First-principles data

With r2SCAN, we obtain for Ni impurity at the (10-11) symmetric tilt boundary with [1-210] tilt axis in hexagonal close-packed Ru (substituting on the most open Ru site, one solute atom per 0.66 nm²) (remark: this method missed its lab check) a segregation energy from a substitutional site in bulk Ru (negative if bound) of 0.10 eV.